compound	system	functional	remark	result
amorphous SiO2 with 4.1 F/nm²	etch step (*O)SiF3 + F(g) → *O• + SiF4(g) (F• breaking the last Si-O back bond, from the Si side; once the site has reacted with 1 HF), site with one Si atom initially bonded to three F (1.56, 1.56, 1.57 Å) and one O (1.60 Å), 1.45 nm² surface cell	rev-vdW-DF2//r2SCAN+rVV10	not checked against measurements; one patch of a glass that a learned potential made; one site of one small amorphous model; the surface is metastable, as it has a lower form	adsorption energy before reaction (negative if bound) -0.46 eV; ΔE_rxn (separated reactants → separated products) -0.98 eV; reaction energy before product desorption, relative to the separated reactants -1.13 eV; desorption energy of the volatile product 0.15 eV
Ge(110), with one H on each top Ge atom	etch step (*Ge)(*GeH)2Ge(OCH3) + HCl(g) → (*Ge)(*GeH)GeCl(OCH3) + *GeH2 (HCl breaking the Ge-Ge chain bond), 1.36 nm² cell	rev-vdW-DF2//r2SCAN+rVV10	not checked against measurements	reactant adsorption energy (negative if bound) -0.35 eV; E_rxn (product minus isolated reactants) 0.55 eV